Simulation summary

* orthorhombic CaPtAl(010) [Pbcm], 15.1 Å slab: DFT-PBEsol specific surface energy 1.43 J/m2